DFT results

When an unsupported 0.73-nm-thick nanosheet with (111) faces, made of cubic Mo (Im-3m, no. 229) (8 layers of atoms, upper face decorated with ordered hydrogen adatoms (5.8 nm⁻²), J ∥ [10-1], T = 300 K, decomposed by projected weight in spheres around the atoms) is calculated with r²SCAN, the share of the ballistic conductance (layer 6 from the top) is 16.4 %, the share of the ballistic conductance (layer 7 from the top) is 16.2 % and the share of the ballistic conductance (layer 8 from the top) is 15.3 %.

When an unsupported 1.23-nm-thick nanosheet with (111) faces, made of cubic CoSi<sub>2</sub> (Fm-3m, no. 225) (12 atomic planes, both surfaces ending in Si 0.77 Å above the adjacent Co plane as cut, ordered N overlayer adsorbed on the upper surface at 8.2 atoms nm⁻², current in the [10-1] direction at 300 K, from atomic-sphere projections) is calculated with r²SCAN (remark: the adsorbed layer is unstable against desorbing as molecules), the share of the ballistic conductance (on the adsorbed N) is 4.8 %, the share of the ballistic conductance (layer 1 from the top, Si) is 2.7 %, the share of the ballistic conductance (layer 2 from the top, Co) is 14.4 %, the share of the ballistic conductance (layer 3 from the top, Si) is 2.2 %, the share of the ballistic conductance (layer 4 from the top, Si) is 2.0 % and the share of the ballistic conductance (layer 5 from the top, Co) is 16.3 %.

We ran r²SCAN on an unsupported 1.29-nm-thick nanosheet with (100) faces, made of cubic NiAl (Pm-3m, no. 221) (9 atomic layers, Al-terminated on both sides, ordered Cl adlayer of 6.1 atoms/nm² on the top surface, T = 300 K, transport along [010], projected onto atomic spheres) and found that its share of the ballistic conductance (layer 6 from the top, Ni) is 19.3 %, its share of the ballistic conductance (layer 7 from the top, Al) is 1.9 %, its share of the ballistic conductance (layer 8 from the top, Ni) is 20.9 % and its share of the ballistic conductance (layer 9 from the top, Al) is 3.4 %.

When an unsupported 1.14-nm-thick nanosheet with (100) faces, made of cubic Rh (Fm-3m, no. 225) (6 layers of atoms, upper face decorated with ordered fluorine adatoms (6.9 nm⁻²), J ∥ [011], T = 300 K, decomposed by projected weight in spheres around the atoms) is calculated with r²SCAN, the share of the ballistic conductance (on the adsorbed F) is 0.9 %, the share of the ballistic conductance (layer 1 from the top) is 16.9 %, the share of the ballistic conductance (layer 2 from the top) is 16.7 %, the share of the ballistic conductance (layer 3 from the top) is 15.1 %, the share of the ballistic conductance (layer 4 from the top) is 14.8 % and the share of the ballistic conductance (layer 5 from the top) is 17.6 %.

We ran r²SCAN on an unsupported 1.78-nm-thick nanosheet with (111) faces, made of cubic Ir (Fm-3m, no. 225) (8 layers of atoms, upper face decorated with ordered nitrogen adatoms (7.8 nm⁻²), J ∥ [10-1], T = 300 K, decomposed by projected weight in spheres around the atoms) (remark: the adsorbed layer is unstable against desorbing as molecules) and found that its share of the ballistic conductance (layer 6 from the top) is 11.2 %, its share of the ballistic conductance (layer 7 from the top) is 13.8 % and its share of the ballistic conductance (layer 8 from the top) is 16.1 %.

When a free-standing 3.11 nm thick (110) film of CuAl2 (I4/mcm) (29 atomic layers, both faces Al-terminated and cut 1.35 Å above the next Al layer, 300 K, current along [001], by projection on atomic spheres) is calculated with r²SCAN, the share of the ballistic conductance (layer 25 from the top, Al) is 3.0 %, the share of the ballistic conductance (layer 26 from the top, Al) is 1.4 %, the share of the ballistic conductance (layer 27 from the top, Cu) is 7.7 %, the share of the ballistic conductance (layer 28 from the top, Al) is 1.4 % and the share of the ballistic conductance (layer 29 from the top, Al) is 3.3 %.

We ran r²SCAN on an unsupported 2.99-nm-thick nanosheet with (100) faces, made of cubic Al (Fm-3m, no. 225) (thickness 15 ML, temperature 300 K, current direction [011], resolved by atomic-sphere weights) and found that its share of the ballistic conductance (layer 7 from the top) is 6.4 % and its share of the ballistic conductance (layer 8 from the top) is 6.4 %.

We ran r²SCAN on an unsupported 0.67-nm-thick nanosheet with (110) faces, made of cubic W (Im-3m, no. 229) (thickness 3 ML, temperature 300 K, current direction [1-1-1], resolved by atomic-sphere weights) and found that its share of the ballistic conductance (layer 1 from the top) is 40.1 % and its share of the ballistic conductance (layer 2 from the top) is 19.9 %.